DFT results

We ran r2SCAN meta-GGA on Al7 B1 N8 in Cm, No. 8 and found that its Fröhlich coupling constant α$_{h}$ is 1.8 and its electron Fröhlich coupling constant is 0.94.

We ran r2SCAN meta-GGA on ordered Ga$_{0.25}$Al$_{0.75}$N in Pmn2$_{1}$, No. 31 and found that its Fröhlich coupling constant α$_{h}$ is 1.4 and its electron Fröhlich coupling constant is 0.66.

When trigonal tellurium in P3$_{1}$21, No. 152 is calculated with r2SCAN meta-GGA, the Fröhlich coupling constant α$_{h}$ is 0.096 and the electron Fröhlich coupling constant is 0.064.

We ran r2SCAN meta-GGA on W7MoSe16 in P-6m2 and found that its Fröhlich coupling constant α$_{h}$ is 0.020 and its electron Fröhlich coupling constant is 0.019.

We ran r2SCAN meta-GGA on ordered Ge$_{0.5}$Si$_{0.5}$O$_{2}$ in P3$_{1}$21, No. 152 and found that its Fröhlich coupling constant α$_{h}$ is 7.1 and its electron Fröhlich coupling constant is 1.8.

When Al1 As1 Cd1 Se1 in R3m, No. 160 is calculated with r2SCAN meta-GGA, the Fröhlich coupling constant α$_{h}$ is 0.58 and the electron Fröhlich coupling constant is 0.27.

When Ag1 Cu2 P1 S4 in Pmn2$_{1}$, No. 31 is calculated with r2SCAN meta-GGA, the Fröhlich coupling constant α$_{h}$ is 0.45 and the electron Fröhlich coupling constant is 0.26.

We ran r2SCAN meta-GGA on NaBa3NbO6 in R-3c and found that its Fröhlich coupling constant α$_{h}$ is 6.6 and its electron Fröhlich coupling constant is 3.3.

We ran r2SCAN meta-GGA on Se3 Si1 Tl2 in P-1, No. 2 and found that its Fröhlich coupling constant α$_{h}$ is 2.4 and its electron Fröhlich coupling constant is 1.9.

We ran r2SCAN meta-GGA on B1 yttrium nitride and found that its Fröhlich coupling constant α$_{h}$ is 0.91 and its electron Fröhlich coupling constant is 0.64.

When Au1 Ba1 F1 Se1 in Cmme, No. 67 is calculated with r2SCAN meta-GGA, the Fröhlich coupling constant α$_{h}$ is 2.0 and the electron Fröhlich coupling constant is 1.9.

We ran r2SCAN meta-GGA on ordered ZnGe$_{0.5}$Si$_{0.5}$P$_{2}$ in I-4, No. 82 and found that its Fröhlich coupling constant α$_{h}$ is 0.17 and its electron Fröhlich coupling constant is 0.19.